compound; symmetry; method; result
tetragonal LuCrCoSi2; P4/nmm, no. 129; r2SCAN; "density 7.58 g/cm³; energy above competing phases 9 meV/atom; cohesive energy 5.00 eV/atom; states at Fermi level 0.29 per eV per atom"
orthorhombic Sr2La2NiTa2N7; Immm, no. 71; PBEsol; "density 7.41 g/cm³; energy above competing phases 59 meV/atom; states at Fermi level 0.15 per eV per atom"